r2SCAN+D4 predicts that Ag2BiSbO2S2 in Imma, #74 (remark: doubtful: it includes the strain energy of another functional's geometry) has a ΔE_mix vs. P4/nmm AgBiOS and P4/nmm AgSbOS of -16.51 meV per atom.

rev-vdW-DF2 predicts that Ag4BiSb3O4S4 in I4mm, #107 (remark: doubtful: the cell and its end members may not have kept one structure) has a ΔE_mix vs. P4/nmm AgBiOS and P4/nmm AgSbOS of -5.596 meV per atom.